Simulation summary

amorphous HfO2 with 6.7 OH per nm², reaction O-H* + Hf(NMe2)4 → O-Hf(NMe2)3* + HNMe2 (Hf(NMe2)4 = tetrakis(dimethylamido)hafnium) at a full inhibitor layer of (diethylamino)trimethylsilane (bound by SiMe3(NEt2) + H* → SiC3H9* + C4H11N; 2.5 per nm²), 1.19 nm² cell, gas at 10 Pa by transition-state theory on HSE06-D3(BJ)//r2SCAN+rVV10 (remark: not checked against measurements; a surface atom is drawn up, over an unknown barrier; one patch of a glass that a learned potential made; the top may be a constrained point on the way into the layer; with estimated vibrations) → log10 kr (reverse reaction, kr in s⁻¹) at 250 °C 4.9
bare W(110), reaction Mo(CO)6 → Mo(CO)5* + CO* at a full inhibitor layer of ethanethiol (bound by EtSH → C2H5S* + ½ H2; 6.1 per nm²), less one molecule per cell,, 1.48 nm² cell, gas at 10 Pa by transition-state theory on rev-vdW-DF2//r2SCAN+rVV10 (remark: not checked against measurements; from a constrained structure, not a true saddle; other bonds change too; the inhibitors move aside, over an unknown barrier; the top may be a constrained point on the way into the layer; with estimated vibrations) → log10 kr (reverse reaction, kr in s⁻¹) at 250 °C -3.3
Ru(0001) (clean surface), reaction Hf(NMe2)4 → C8H23HfN4* + H* (by C-H scission; Hf(NMe2)4 = tetrakis(dimethylamido)hafnium) at a full inhibitor layer of acetic acid (bound by AcOH → C2H3O2* + ½ H2; 7.6 per nm²), 1.57 nm² cell, gas at 10 Pa by transition-state theory on optB88-vdW//r2SCAN+rVV10 (remark: not checked against measurements; a higher saddle may lie on the way; a product has no bond to the surface, and might desorb; the inhibitors move aside, over an unknown barrier; with estimated vibrations) → log10 kr (reverse reaction, kr in s⁻¹) at 250 °C 0.5
TiN (100), bare, reaction [C4H9O3P]H* + MoCl5 → [C4H9O3P]MoCl4* + HCl at a full inhibitor layer of butylphosphonic acid (bound by BuPO3H2 → PC4H10O3* + ½ H2; 5.6 per nm²), less one molecule per cell,, 1.78 nm² cell, gas at 10 Pa by transition-state theory on optB88-vdW//r2SCAN+rVV10 (remark: not checked against measurements; an unconfirmed saddle; each molecule is taken to wait as the bound ion; other bonds change too; with estimated vibrations) → log10 kr (reverse reaction, kr in s⁻¹) at 400 °C 12.1
amorphous Al₂O₃ with 7.2×10¹⁴ OH/cm², reaction OH* + PhCOOH → C7H5O2* + H2O (PhCOOH = benzoic acid), 1.11 nm² cell, gas at 10 Pa by transition-state theory on HSE06-D3(BJ)//r2SCAN+rVV10 (remark: r2SCAN+rVV10 missed its lab check on sticking probabilities; a lower path may exist; an unconfirmed saddle; one patch of a glass that a learned potential made; the slab has a lower form; with estimated vibrations) → log10 kr (reverse reaction, kr in s⁻¹) at 250 °C 12.1, log10 of the reactive sticking probability at 250 °C 0.0
Mo(110) (clean surface), reaction Ru(tmm)(CO)3 → Ru(tmm)(CO)2* + CO* (Ru(tmm)(CO)3 = tricarbonyl(trimethylenemethane)ruthenium) at a full inhibitor layer of butanal (bound by butanal → C4H7O* + ½ H2; 5.9 per nm²), less one molecule per cell,, 1.54 nm² cell, gas at 10 Pa by transition-state theory on rev-vdW-DF2//r2SCAN+rVV10 (remark: not checked against measurements; a spectator ligand has slipped on or left its metal; from a constrained structure, not a true saddle; the inhibitors move aside, over an unknown barrier; the top may be a constrained point on the way into the layer; with estimated vibrations) → log10 kr (reverse reaction, kr in s⁻¹) at 250 °C -2.5
amorphous Si3N4 with 4.3 NH2 and 4.3 NH per nm², reaction Co(CO)3(NO) → Co(CO)2(NO)* + CO, 1.16 nm² cell, gas at 10 Pa by transition-state theory on optB88-vdW//r2SCAN+rVV10 (remark: r2SCAN+rVV10 missed its lab check on sticking probabilities; its edge-sharing tetrahedra may be unusually reactive; one patch of a glass that a learned potential made; the slab has a lower form) → log10 kr (reverse reaction, kr in s⁻¹) at 250 °C 7.2, log10 of the reactive sticking probability at 250 °C -8.6
amorphous SiO₂ with a methylated surface, used as a model of SiOCH, having 2.8 Si-CH₃ and 1.4 OH per square nanometer, reaction O-H* + Ru(PhEt)(Et-chd) → O-Ru(PhEt)(Et-chd·H)* (Ru(PhEt)(Et-chd) = (1-ethyl-1,4-cyclohexadiene)(ethylbenzene)ruthenium) at a full inhibitor layer of acetic acid (bound by AcOH + OH* → C2H3O2* + H2O; 0.7 per nm²), 1.45 nm² cell, gas at 10 Pa by transition-state theory on r2SCAN+rVV10 (remark: not checked against measurements; one patch of a glass that a learned potential made; the slab may have a lower form; with estimated vibrations) → log10 kr (reverse reaction, kr in s⁻¹) at 250 °C 4.8
bare Cu(111), reaction [C6H3N3]H* + RuO4 → [C6H3N3]ORuO2(OH)* at a full inhibitor layer of benzotriazole (bound by benzotriazole → C6H4N3* + ½ H2; 4.7 per nm²), 1.48 nm² cell, gas at 10 Pa by transition-state theory on optB88-vdW//r2SCAN+rVV10 (remark: not checked against measurements; from a constrained structure, not a true saddle; with estimated vibrations) → log10 kr (reverse reaction, kr in s⁻¹) at 250 °C -3.2, log10 of the reactive sticking probability at 250 °C -4.8